Simulation summary

| Crystal | Space group | System | Method | Remark | Result |
|---|---|---|---|---|---|
| β-Si₃N₄ | - | C–Al defect pair (C_Si–Al_Si), spin magnetic moments of 1 and 0 μB in charge states 0 and -1, respectively, metastable in charge state -1 | DD-r2SCAN | such values missed their lab check | emission FWHM at 0 K for electron capture in charge state 0 0.68 eV; emission bandwidth at 0 K for hole capture by a center of charge -1 0.63 eV |
| m-HfO₂ | - | vacancy–W defect pair (V_O–W_Hf), at the O site with 3 Hf neighbors (average distance 2.08 Å), spin moment 3 μB in the -1 charge state and 2 μB in the -2 charge state | DD-r2SCAN | the spin is unsure; the host also self-traps holes; such values missed their lab check | emission bandwidth at 0 K for hole capture by a center of charge -2 0.49 eV |
| monoclinic Ga₂O₃ | - | vacancy–Zr defect pair (V_O–Zr_Ga), on the 6-fold O-coordinated Ga site (mean Ga–O 2.00 Å) and the 4-fold Ga-coordinated O site (mean O–Ga 2.01 Å), magnetic moment 1 μB in the +2 charge state and 0 μB in the +1 state, metastable configuration for charges +2 and +1 | HISS | one charge is never the lowest (negative U); the pair isn't bound at some charges; the host also self-traps holes; such values missed their lab check | emission bandwidth at 0 K for hole capture by a center of charge +1 0.53 eV |
| zinc-blende CdTe | F-43m | Pd on Cd's site, net spin 3 μB at charge +1 and 2 μB at charge 0 | HSE | such values missed their lab check | emission FWHM at 0 K for electron capture in charge state +1 0.11 eV |